Simulation summary

compound & space group & case & functional & result \\
\hline
Zr$_{2}$FePtAs$_{2}$ & I$\bar{4}$2d & - & HSE06 & theoretical band-gap energy 1.61 eV \\
Mg$_{3}$Pd$_{12}$Ga & P4/mmm & - & HISS & DOS near E$_{F}$ (about ±0.4 eV) 0.549 states/eV per atom \\
TiNb$_{4}$WC$_{4}$ & P$\bar{1}$ & Mg-on-Ti substitution (Mg$_{\mathrm{Ti}}$), 1 in 4 & r²SCAN & DOS near E$_{F}$ (about ±0.4 eV) 0.354 states/eV per atom \\
Ti$_{3}$VTe$_{8}$ & R$\bar{3}$m & neutral interstitial N atom (N$_{\mathrm{i}}$), 24-atom cell, from the pure elements & r²SCAN+D3(BJ) & formation energy E$_{f}$ 0.41 eV \\